freestanding (111)-oriented HfO2 thin film 3 cation layers thick, cut from the ferroelectric orthorhombic Pca2_1 phase, polar axis c, with 1 × (F⁻ added on the positive face and O replaced by F on the negative face) per 45 Å² cell; r²SCAN+rVV10 (remark: not checked against measurements); bulk-referenced out-of-plane strain between cation planes 1 and 2 (labeled from the face with positive bound polarization charge) 0.3 %; bulk-referenced out-of-plane strain between cation planes 2 and 3 (labeled from the face with positive bound polarization charge) -0.4 %